Calculated properties

crystal	symmetry	method	Im ε_inter at ħω = 3 eV	Im ε_inter at ħω = 5 eV
antiperovskite Nd3PbN	Pm-3m	r2SCAN+rVV10	12	8.7